Calculated properties

r2SCAN+U run on NaMnF₄ (P2₁/c) (remark: the magnetic order is undecided) finished: net magnetic moment = 0.67 μB/atom
a test of r2SCAN+U's magnetic order (no splitting calculated) run on NaGeVO₄ (Pnma) finished: mean altermagnetic splitting in HSE06 = 0.000 eV
r2SCAN+U run on iron(III) antimonate (P4̄2₁m) finished: density = 6.03 g/cm³; vs measured: FeSbO4 (rutile, P42/mnm): density = 6 g/cm³ (powder)
r2SCAN run on Sc3ZnC4 (Immm) finished: volume = 11.7 Å³/atom